Computed values

Cd6S5Se (Pmm2) by PET-MAD-S 1.6 (machine-learned potential) (remark: without LO-TO splitting) -> ω_max(Γ) 288 cm⁻¹